Calculated properties

We ran RPBE on r2SCAN geometries on Sb substituting for Ru in amorphous Ru37Ta37N26 (averaged over sites) (remark: not checked against measurements; a learned potential made the glass; only 2 sites gave a value) and found that its substitution energy (against bulk Sb and bulk Ru) is 0.59 eV.